DFT results

DFT-LDA run on bilayer of WSiGeN4 (N-Ge-N-W-N-Si-N from the bottom) on WSiGeN4 (N-Si-N-W-N-Ge-N from the bottom) in AbBcBbA BcCaCcB stacking, stacking listed bottom to top, anions in uppercase (remark: not checked against measurements) finished: valence band maximum relative to the vacuum above = -5.011 eV, conduction band minimum relative to the vacuum above = -3.541 eV
rev-vdW-DF2 run on H-MoTe2 (one layer) on a polar CuBiP2S6 monolayer substrate, √3×√3 on 1×1 cells, rotated by 30°, the polar layer strained to fit, the polar layer's dipole away from H-MoTe2, which lies on its side without the Cu (remark: not checked against measurements) finished: valence band maximum relative to the vacuum above = -5.087 eV, conduction band minimum relative to the vacuum above = -4.189 eV
r2SCAN+rVV10 run on bilayer van der Waals heterostructure of MgCl2 on ZrS2 in the antiparallel AbC BaC configuration, site letters run upward, cations lowercase and anions uppercase, layers constrained to equal in-plane lattice constants (remark: not checked against measurements) finished: valence band maximum relative to the vacuum above (at Γ) = -6.694 eV, share of the valence band maximum on layer 1 from the bottom = 100 %, share of the valence band maximum on layer 2 from the bottom = 0.00 %, conduction band minimum relative to the vacuum above (at M) = -5.244 eV, share of the conduction band minimum on layer 1 from the bottom = 100 %, share of the conduction band minimum on layer 2 from the bottom = 0.00 %
HSE06 on r2SCAN+rVV10 geometries run on α-In2Se3-structured bilayer In2S3 with cation coordination 4-6-6-4 and site sequence AbBcA BaCcB from bottom to top, strain: +4% biaxial, stacking order: bottom → top, anions: uppercase (remark: not checked against measurements) finished: valence band maximum relative to the vacuum above (at 0.44 of the way from Γ to K) = -5.919 eV, share of the valence band maximum on layer 1 from the bottom = 48 %, share of the valence band maximum on layer 2 from the bottom = 52 %, conduction band minimum relative to the vacuum above (at Γ) = -4.541 eV, share of the conduction band minimum on layer 1 from the bottom = 60 %, share of the conduction band minimum on layer 2 from the bottom = 40 %
optB86b-vdW run on 4-layer GaS in the AbbA-BccB-AbbA-BaaB stacking order, stacking listed bottom to top, anions in uppercase (remark: not checked against measurements) finished: valence band maximum relative to the vacuum above = -5.891 eV, conduction band minimum relative to the vacuum above = -4.085 eV
DFT-LDA run on monolayer of TiOF2 isostructural with NbOI2, after relaxation of an initially polar structure (remark: not checked against measurements; the polar form is unstable; another form is lower than the polar one) finished: valence band maximum relative to the vacuum above = -8.171 eV, conduction band minimum relative to the vacuum above = -5.408 eV
r2SCAN+rVV10 run on ZrS2 monolayer on a polar CuInP2Se6 monolayer, (√3×√3)R30° on (1×1), polar layer strained to fit, with ZrS2 on its Cu-free face and its dipole pointing away from that face (remark: not checked against measurements) finished: valence band maximum relative to the vacuum above (at Γ in the supercell's folded zone) = -6.011 eV, share of the valence band maximum on layer 1 from the bottom = 100 %, share of the valence band maximum on layer 2 from the bottom = 0.00 %, conduction band minimum relative to the vacuum above (at M in the supercell's folded zone) = -5.296 eV, share of the conduction band minimum on layer 1 from the bottom = 2 %, share of the conduction band minimum on layer 2 from the bottom = 98 %
HSE06 on r2SCAN+rVV10 geometries run on single GaSe-type InS layer on a single SnSe2 layer in parallel orientation and AbC AbbA registry, site letters run upward, cations lowercase and anions uppercase, layers constrained to equal in-plane lattice constants (remark: not checked against measurements) finished: valence band maximum relative to the vacuum above (at 0.25 of the way from Γ to M) = -6.593 eV, share of the valence band maximum on layer 1 from the bottom = 100 %, share of the valence band maximum on layer 2 from the bottom = 0.00 %, conduction band minimum relative to the vacuum above (at M) = -5.098 eV, share of the conduction band minimum on layer 1 from the bottom = 97 %, share of the conduction band minimum on layer 2 from the bottom = 3 %
HSE06 on r2SCAN+rVV10 geometries run on SnSSe (S-Sn-Se from the top) on PtSe2 in the AbC AbC stacking, site letters run upward, cations lowercase and anions uppercase, layers constrained to equal in-plane lattice constants (remark: not checked against measurements) finished: valence band maximum relative to the vacuum above (at 0.33 of the way from Γ to K) = -6.288 eV, share of the valence band maximum on layer 1 from the bottom = 86 %, share of the valence band maximum on layer 2 from the bottom = 14 %, conduction band minimum relative to the vacuum above (at M) = -5.151 eV, share of the conduction band minimum on layer 1 from the bottom = 6 %, share of the conduction band minimum on layer 2 from the bottom = 94 %
HSE06 on r2SCAN+rVV10 geometries run on PtSe2 monolayer on a polar CuBiP2S6 monolayer, (√3×√3)R30° on (1×1), polar layer strained to fit, with PtSe2 on its Cu-free face and its dipole pointing away from that face (remark: not checked against measurements) finished: valence band maximum relative to the vacuum above (at Γ in the supercell's folded zone) = -6.102 eV, share of the valence band maximum on layer 1 from the bottom = 0.00 %, share of the valence band maximum on layer 2 from the bottom = 100 %, conduction band minimum relative to the vacuum above (at 0.71 of the way from Γ to K in the supercell's folded zone) = -4.190 eV, share of the conduction band minimum on layer 1 from the bottom = 10 %, share of the conduction band minimum on layer 2 from the bottom = 90 %
r2SCAN+rVV10 run on SnS-type SnSiSeTe monolayer with Si and Te on top and Sn and Se on the bottom, after relaxation of an initially polar structure (remark: not checked against measurements; another form is lower than the polar one) finished: valence band maximum relative to the vacuum above (at 0.80 of the way from Γ to X) = -4.393 eV, conduction band minimum relative to the vacuum above (at 0.11 of the way from Y to S) = -3.810 eV
DFT (PBEsol) run on a CuInP2S6-type monolayer of AgScP2Se6, relaxed from a polar start, dipole pointing up (remark: not checked against measurements; it has no polar well) finished: valence band maximum relative to the vacuum above = -5.614 eV, conduction band minimum relative to the vacuum above = -4.062 eV
r2SCAN+rVV10 run on an antiparallel bilayer of CdI2-type PbBr2 in AbC AcB stacking, sites lettered from the bottom, anions in capitals (remark: not checked against measurements) finished: valence band maximum relative to the vacuum above (at K) = -7.253 eV, share of the valence band maximum on layer 1 from the bottom = 3 %, share of the valence band maximum on layer 2 from the bottom = 97 %, conduction band minimum relative to the vacuum above (at Γ) = -4.136 eV, share of the conduction band minimum on layer 1 from the bottom = 66 %, share of the conduction band minimum on layer 2 from the bottom = 34 %
DFT-LDA run on 180°-rotated CaBr2 homobilayer of CdI2 type in the AbC AcB stacking, stacking listed bottom to top, anions in uppercase (remark: not checked against measurements) finished: valence band maximum relative to the vacuum above = -7.564 eV, conduction band minimum relative to the vacuum above = -3.115 eV
rev-vdW-DF2 run on a bilayer of GaSe-type Ga2SeTe (Se-Ga-Ga-Te from the bottom) on SnSe2 in AbC AccA stacking, sites lettered from the bottom, anions in capitals, strained to a common lattice (remark: not checked against measurements; rough, as the gap is nearly or fully closed) finished: valence band maximum relative to the vacuum above = -5.094 eV, conduction band minimum relative to the vacuum above = -5.033 eV
r2SCAN+rVV10 run on GaSe-supported HfSSe layer (Se-Hf-S bottom to top) in AbbA CaB registry, site letters run upward, cations lowercase and anions uppercase, layers constrained to equal in-plane lattice constants (remark: not checked against measurements) finished: valence band maximum relative to the vacuum above (at 0.17 of the way from Γ to K) = -5.892 eV, share of the valence band maximum on layer 1 from the bottom = 87 %, share of the valence band maximum on layer 2 from the bottom = 13 %, conduction band minimum relative to the vacuum above (at M) = -4.930 eV, share of the conduction band minimum on layer 1 from the bottom = 0.00 %, share of the conduction band minimum on layer 2 from the bottom = 100 %